NaBiTiSnO6 (R3) by DFT-PBEsol → conduction-band effective mass 0.74 m_e